Simulation summary

Calculations on Ir(EtCp) adsorbed on Ir(100) with RPBE//rev-vdW-DF2 (remark: the same calculation in rev-vdW-DF2 missed its lab check) yield a formation energy w.r.t. Ir(s) + CH4(g) + H2(g) of 6.59 eV.